Crystal & Case & Method & Potential energy change at 14.8 fs [eV] & Potential energy change at 28.3 fs [eV] & Potential energy change at 43.3 fs [eV] & Potential energy change at 61.3 fs [eV] & Potential energy change at 82.3 fs [eV] & Potential energy change at 109.3 fs [eV] \\
\hline
H-terminated Si(111) (one H per surface Si) after addition of 5.2 HF per nm² & recoil ejection of SiF3 from the surface, 1.15 nm² cell, 0 K, one simulation of a 6.271 eV kick along the outward normal to the whole SiF$_{3}$ unit, which is anchored by 1 Si-Si bond and whose Si sits 1.13 Å below the top atom & r2SCAN molecular dynamics & 0.37 & 0.94 & 1.52 & 2.04 & 2.49 & 3.12 \\